DFT results

With LDA, we obtain for BaZrO3 with the defect pyrochlore structure (stress-free) (remark: not checked against measurements; the defect-pyrochlore cell's phonons weren't tested) an excess energy over the perovskite form of 1485.8 meV per formula unit.